Compound & Space group & System & Theory & Result \\
\hline
tetragonal Al2BaSi2 & I4/mmm, no. 139 & holes in the valence band & HSE06 with spin–orbit coupling & absolute Seebeck coefficient S(T = 900 K) at doping level N = 1e+18 cm⁻³ 7 μV K⁻¹; absolute Seebeck coefficient S(T = 900 K) at doping level N = 1e+19 cm⁻³ 7 μV K⁻¹; absolute Seebeck coefficient S(T = 900 K) at doping level N = 1e+20 cm⁻³ 7 μV K⁻¹; absolute Seebeck coefficient S(T = 900 K) at doping level N = 1e+21 cm⁻³ 10 μV K⁻¹ \\
MgHg2CdTe4 & I-42m & - & r2SCAN+rVV10 and r2SCAN & maximum e33 over all directions 0.12 C/m²; largest longitudinal piezoelectric charge coefficient 3.1 pC/N; maximum shear piezoelectric coefficient d 6.5 pC/N; magnitude of the piezoelectric charge constant under hydrostatic pressure 0.0 pC/N; highest longitudinal piezoelectric coefficient g 23.5 mV m/N; largest electromechanical coupling k_t² 0.2 % \\
hexagonal CuLa3SiS7 & P63, no. 173 & - & r²SCAN & largest linear electro-optic coefficient 1.01 pm/V; largest EO figure of merit n³r 16.1 pm/V; maximum electro-optic figure of merit n³r/ε (ε along the field) 1.02 pm/V \\
hexagonal SnCuSm & P63mc, no. 186 & - & r²SCAN & temperature coefficient of resistivity at 300 K 0.35 % per K; volume resistivity at 77 K 6.1 μΩ cm; lowest 8 nm nanowire resistivity among the three axes at 300 K 85 μΩ cm; 300 K current-weighted mean free path of conduction electrons 31 nm; transport relaxation time τtr (Drude model, 300 K) 44 fs; electronic thermal conductivity from the Wiedemann–Franz law at 300 K 22 W/m-K \\